DFT results

When ThOI2 (R3m) is calculated with HSE06+D3(BJ), the calculated largest E<sub>g</sub> near the Fermi energy is 2.300 eV and the calculated energy of the lowest unoccupied state relative to the highest occupied state is 2.300 eV.

When an Au-on-Ag substitution in W-Pd-Ag compound WPd<sub>2</sub>Ag (P4/mmm, #123) (12.5% Au) is calculated with r²SCAN+SOC, the density of electronic states g(E) within roughly 0.4 eV on either side of the Fermi level is 0.523 states/eV per atom.

We ran HSE06 on a Zn-on-Al substitution in Mg-Y-Al compound MgY<sub>2</sub>Al (P4/mmm, #123) (1 in 8) and found that its density of electronic states g(E) within roughly 0.4 eV on either side of the Fermi level is 0.581 states/eV per atom.

When C substituting for B in Pt3B (P6322) (1 in 6) is calculated with HSE06, the density of electronic states g(E) within roughly 0.4 eV on either side of the Fermi level is 0.273 states/eV per atom.

When a neutral Ga vacancy (next to 1 Ga, 1 Ir and 7 Sc) in Sc3IrGa3 (C2/m) (42-atom cell, from the pure elements) is calculated with r2SCAN, the formation energy E<sub>f</sub> is 1.59 eV.

When the (100) surface of ordered Cd<sub>0.8</sub>Hg<sub>0.2</sub>Se (I-4m2, #119) (8.6 Å film) is calculated with r²SCAN+D3(BJ), the CBM depth below vacuum is 4.38 eV.

We ran PBEsol on K<sub>5</sub>AuP<sub>2</sub> (potassium gold phosphide) (R-3m, #166) and found that its lowest optical phonon frequency at Γ (imaginary shown as negative) is 51.05 cm^-1.

When the (10-10) surface of Sc-Zr-In compound ScZrIn (P6<sub>3</sub>/mmc, #194) (4.3 Å film) is calculated with HSEsol+SOC, the calculated VBM–CBM gap is 0.00 eV.